{"formula": "ordered Hf0.5Zr0.5O2", "sg": "Pc, monoclinic", "case": "Pt substituting for Hf, spin magnetic moments of 1 and 0 μB in charge states -1 and -2, respectively, metastable in charge state -1", "xc": "DD-r²SCAN", "trap level E_t − E_v (-/2-) [eV]": 2.44, "trap depth E_c − E_t (-/2-) [eV]": 3.89}
{"formula": "sinoite (disilicon dinitride oxide)", "case": "Mo at an interstitial site", "xc": "DD-RSH-CAM", "remark": "a lower state may be missing; less sure for a partly filled d or f shell; the carriers may be the host's own; a charge may not be stable; the host's gap may be too wide; this method missed its lab check", "trap level E_t − E_v (3-/4-) [eV]": 7.71, "trap depth E_c − E_t (3-/4-) [eV]": 0.40}
{"formula": "carbon (C)", "sg": "Fd-3m, cubic", "case": "substitutional Ba dopant", "xc": "DD-RSH-CAM", "remark": "not converged with the cell's size", "trap level E_t − E_v (2+/+) [eV]": 1.51, "trap depth E_c − E_t (2+/+) [eV]": 4.04, "trap level E_t − E_v (+/0) [eV]": 1.92, "trap depth E_c − E_t (+/0) [eV]": 3.64, "trap level E_t − E_v (0/-) [eV]": 3.74, "trap depth E_c − E_t (0/-) [eV]": 1.82}
{"formula": "beta-silicon nitride", "sg": "P63/m, hexagonal", "case": "Mn substituting for Si", "xc": "DD-RSH-CAM", "remark": "less sure for a partly filled d or f shell; a charge may not be stable; the carriers may be the host's own; this method missed its lab check", "trap level E_t − E_v (3+/2+) [eV]": 0.22, "trap depth E_c − E_t (3+/2+) [eV]": 6.66, "trap level E_t − E_v (2+/+) [eV]": 0.41, "trap depth E_c − E_t (2+/+) [eV]": 6.47}
{"formula": "4H-silicon carbide", "case": "Pd substituting for Si, minimum-energy configuration at every charge state", "xc": "r²SCAN", "remark": "not checked against measurements", "trap level E_t − E_v (+/0) [eV]": 0.75, "pressure coefficient of the (+1/0) transition level relative to the valence band maximum [meV/GPa]": 5, "d[E_C − ε(+1/0)]/dP [meV/GPa]": -2}
{"formula": "2H-molybdenum diselenide", "case": "Zr substituting for Mo", "xc": "DD-RSH-CAM", "remark": "less sure for a partly filled d or f shell", "trap level E_t − E_v (-/2-) [eV]": 0.68, "trap depth E_c − E_t (-/2-) [eV]": 0.70}
{"formula": "nitrogen incorporated in place of oxygen in an amorphous oxide of In, Ga and Zn in the atomic ratio 1:1:2", "case": "O site, pre-defect nearest-neighbor distances 1.93 Å (Zn), 2.01 Å (Zn), 2.08 Å (In), 2.11 Å (Zn)", "xc": "HSE06", "remark": "a learned potential made the glass; not checked against measurements, and a related check on crystals missed; one site in one model", "trap level E_t − E_v (+/-) [eV]": 1.83}
{"formula": "diamond-cubic Ge", "sg": "Fd-3m", "case": "Y on Ge's site, net spin 0 μB at charge +1 and 1 μB at charge 0", "xc": "HISS", "remark": "it has rearranged away from the named sites; one charge is never the lowest (negative U); this method missed its lab check", "trap level E_t − E_v (+/0) [eV]": 0.13, "trap depth E_c − E_t (+/0) [eV]": 0.93}
{"formula": "S_Ge in free-standing puckered monolayer GeS", "xc": "rev-vdW-DF2", "remark": "the same atoms are lower as another defect; such values missed their lab check", "trap level E_t − E_v (+/0) [eV]": -0.23, "trap depth E_c − E_t (+/0) [eV]": 1.88, "position of the +1/0 defect transition level relative to E_vac [eV]": -5.38}
{"formula": "h-boron nitride", "case": "Mo substituting for B", "xc": "DD-RSH-CAM", "remark": "less sure for a partly filled d or f shell", "trap level E_t − E_v (2+/+) [eV]": 0.84, "trap depth E_c − E_t (2+/+) [eV]": 5.89, "trap level E_t − E_v (+/0) [eV]": 3.53, "trap depth E_c − E_t (+/0) [eV]": 3.20, "trap level E_t − E_v (0/-) [eV]": 4.88, "trap depth E_c − E_t (0/-) [eV]": 1.85}
{"formula": "B-tantala", "sg": "C2/c, monoclinic", "case": "Ru substituting for Ta", "xc": "r²SCAN with HSE06 band edges", "remark": "less sure for a partly filled d or f shell; the host's gap is unsure", "trap level E_t − E_v (+/0) [eV]": 1.35, "trap depth E_c − E_t (+/0) [eV]": 3.39, "trap level E_t − E_v (0/-) [eV]": 2.60, "trap depth E_c − E_t (0/-) [eV]": 2.14, "trap level E_t − E_v (-/2-) [eV]": 3.18, "trap depth E_c − E_t (-/2-) [eV]": 1.56}
{"formula": "3R-molybdenum disulphide", "case": "Sn substituting for Mo", "xc": "HSE06", "trap level E_t − E_v (0/-) [eV]": 0.23, "trap depth E_c − E_t (0/-) [eV]": 1.10, "trap level E_t − E_v (-/2-) [eV]": 0.77, "trap depth E_c − E_t (-/2-) [eV]": 0.56}